Calculated properties

MgO [Fm-3m], Fe on Mg's site, charge -1, spin 3/2, about D2h symmetry, nucleus: Fe with 6 O at 2.22 to 2.23 Å, part of the defect and with the most spin
functional: r2SCAN on HSE06 geometries
remark: transition-metal guests' couplings missed their lab check; the orbital term is left out, and may be large
isotropic hyperfine constant a of iron-57: -19.2 MHz
anisotropic ⁵⁷Fe hyperfine coupling constant b (A∥ = a + 2b): -3.39 MHz

β-gallium(III) oxide [C2/m, no. 12], complex formed by Zr on the Ga site and Fe on the Ga site, charge +1, spin 5/2, on the Ga site with 6 O at a mean 2.00 Å and the Ga site with 6 O at a mean 2.00 Å, about C1 symmetry, nucleus: Fe with 6 O at 1.92 to 2.18 Å, part of the defect and with the most spin
functional: DD-PBE0 on HSE06 geometries
remark: transition-metal guests' couplings missed their lab check; the orbital term is left out, and may be large
isotropic hyperfine constant a of iron-57: -21.3 MHz
anisotropic ⁵⁷Fe hyperfine coupling constant b (A∥ = a + 2b): 0.07 MHz